We ran r2SCAN+SOC on holes in ordered Hg0.5Cd0.5S (Pmn21, orthorhombic) (remark: The undoped crystal's own electrons and holes change the coefficient by 10 μV/K or more up to 10¹⁸ per cm³ at 600 K and up to 10¹⁹ at 900 K, and the second set's often at heavier doping and lower temperature too. Those values, of which some even have their sign reversed, hang on the gap, and on giving electrons and holes the same relaxation time. r2SCAN usually makes a gap too narrow. HSE06 gives these bands a gap of 1.25 eV) and found that its highest power factor over relaxation time (with a coefficient of at least 100 microvolt per K, 300 K) is 8.4 ×10¹⁰ W/(m K² s).
When Al1 Bi1 S5 Sr2 (Cmc21, orthorhombic) is calculated with r²SCAN (remark: signs depend on the cell's orientation), the second-harmonic coefficient (d32) is 5.66 pm/V, the second-harmonic coefficient (d33) is 2.40 pm/V and the second-harmonic coefficient (d31) is -0.16 pm/V.